Simulation summary

| Crystal | Case | Method | Remark | Result |
|---|---|---|---|---|
| intergranular diffusion of B along the Σ5 (001) twist grain boundary of fcc Rh | - | GGA-PBEsol | the same calculation in r2SCAN missed its lab check; may depend on the cell's width | interstitial B energy relative to the most stable B site there 0.00 eV |
| reaction Ni(dmap)* → Ni(CH3N(CH3)CH2C(CH3)O)* + H* on Al-terminated NiAl(100) | dmap: 1-dimethylamino-2-propoxide | rev-vdW-DF2 | the barrier may be too low, as DFT didn't follow the whole path | carbon-hydrogen distance in the activated complex (bond being broken) 2.28 Å; rigid-slab imaginary frequency at the first-order saddle point, given as a positive number 405 cm^-1; net Bader charge of the adsorbate at the transition state -2.31 e; E_ZPE(TS) − E_ZPE(IS) -0.20 eV |